Simulation summary

- molecularly adsorbed 1,3-cyclopentadiene on Ir(111): rev-vdW-DF2 (remark: this method missed its lab check) energy of adsorption (negative = exothermic) -2.48 eV, formation energy (reference species: CH$_{4}$(g), H$_{2}$(g)) 3.52 eV
- Si(nPr)(OMe)3 adsorbed on bare RuO2(110), intact molecule, surface coverage 0.85 nm^-2: vdW-DF2 (remark: the same calculation in r2SCAN+rVV10 missed its lab check) adsorption energy, defined as E(adsorbate/surface) − E(surface) − E(free adsorbate) -2.27 eV
- Si-terminated TiSi(210) (lattice constants b < c < a) with adsorbed CH$_{3}$Cl: rev-vdW-DF2 (remark: this method missed its lab check) energy of adsorption (negative = exothermic) -0.73 eV, formation energy (gas-phase references: CH$_{4}$, HCl, H$_{2}$) 0.12 eV
- HCl adsorbed on bare β-Si3N4(10-10), coverage 0.76 per nm², intact: RPA+rSE@PBEsol//r2SCAN+rVV10 (remark: not checked against measurements; at best metastable, as a reacted form is lower in r2SCAN+rVV10) adsorption energy, defined as E(adsorbate/surface) − E(surface) − E(free adsorbate) -0.57 eV
- SiMe3(OEt) adsorbed on amorphous SiO2 with 4.1 F per nm², coverage 0.69 per nm², intact: rev-vdW-DF2//r2SCAN+rVV10 (remark: not checked against measurements; one small patch, and a learned potential made the glass; the surface is metastable, as it has a lower form) adsorption energy, defined as E(adsorbate/surface) − E(surface) − E(free adsorbate) -0.55 eV
- trimethyl(pyrrolidino)silane adsorbed on Si(100)-(2×1), with one Cl on each dimer atom, coverage 0.85 per nm², intact: HSE06-D3//r2SCAN+rVV10 (remark: not checked against measurements) adsorption energy, defined as E(adsorbate/surface) − E(surface) − E(free adsorbate) -0.57 eV
- AlCl₃ adsorbate on a clean bixbyite In₂O₃(111) slab, intact molecule, surface coverage 0.56 nm^-2: RPBE-D3//r2SCAN+rVV10 (remark: not checked against measurements; counts from the monomer, though the vapour can be largely dimers) adsorption energy, defined as E(adsorbate/surface) − E(surface) − E(free adsorbate) -2.74 eV
- Rh(CH$_{2}$CHCH$_{2}$)$_{3}$ on Rh(111) with 3.2 preadsorbed CH$_{2}$CHCH$_{2}$ per nm², cell cross-section 1.57 nm^2: rev-vdW-DF2 (remark: this method missed its lab check on clean surfaces) energy of adsorption (negative = exothermic) -0.44 eV
- SiMeCl3 adsorbed on amorphous HfO2 with 6.7 OH per nm², intact molecule, surface coverage 0.84 nm^-2: HSE06-D3//r2SCAN+rVV10 (remark: not checked against measurements; one small patch, and a learned potential made the glass; at best metastable, as a reacted form is lower in r2SCAN+rVV10; a bond of the surface opens) adsorption energy, defined as E(adsorbate/surface) − E(surface) − E(free adsorbate) -1.27 eV
- MeCHO adsorbed on bare α-MoO3(010), coverage 0.77 per nm², intact: RPBE-D3//r2SCAN+rVV10 (remark: at best metastable, as a reacted form is lower in r2SCAN+rVV10) adsorption energy, defined as E(adsorbate/surface) − E(surface) − E(free adsorbate) -0.29 eV
- ZrCl$_{4}$ on Si$_{0.5}$Ge$_{0.5}$(100)-(2×1):H, one H on every dimer atom, intact molecule, surface coverage 0.82 nm^-2: HSE06-D3//r2SCAN+rVV10 (remark: not checked against measurements; one random arrangement of the alloy) adsorption energy, defined as E(adsorbate/surface) − E(surface) − E(free adsorbate) -0.77 eV
- atomic Cl adsorbed on Al/Ni-terminated NiAl(110) precovered with 7.5 AlCl per nm², 0.94 nm² cell: r2SCAN+rVV10//rev-vdW-DF2 (remark: the same calculation in rev-vdW-DF2 missed its lab check on clean surfaces; the layer rearranges into a higher form than its reference, and a lower one may exist; an adsorbed state may be short-lived) energy of adsorption (negative = exothermic) -2.23 eV, adsorption energy penalty vs. the clean surface (positive = weaker binding) 1.22 eV
- Hf(MeCp)2Me(OMe) adsorbed on bare Co(0001), intact molecule, surface coverage 0.68 nm^-2: r2SCAN+rVV10 (remark: this method missed its lab check; at best metastable, as a reacted form is lower in r2SCAN+rVV10) adsorption energy, defined as E(adsorbate/surface) − E(surface) − E(free adsorbate) -1.61 eV
- NH3 adsorbed on bare α-Al2O3(1-102), coverage 0.82 per nm², intact: HSE06-D3//r2SCAN+rVV10 adsorption energy, defined as E(adsorbate/surface) − E(surface) − E(free adsorbate) -1.73 eV
- RhF$_{3}$ adsorbate on the Al/Rh-terminated RhAl(110) facet: RPBE//rev-vdW-DF2 (remark: the same calculation in rev-vdW-DF2 missed its lab check; some starts fell apart, so it may be short-lived) energy of adsorption (negative = exothermic) -3.91 eV, formation energy relative to Rh(s), HF(g) and H$_{2}$(g) 0.33 eV
- SiMeCl3 adsorbed on bare Ge(100), with buckled dimers (p(2×2)), intact molecule, surface coverage 0.78 nm^-2: r2SCAN+rVV10 (remark: this method missed its lab check; at best metastable, as a reacted form is lower in r2SCAN+rVV10) adsorption energy, defined as E(adsorbate/surface) − E(surface) − E(free adsorbate) -0.48 eV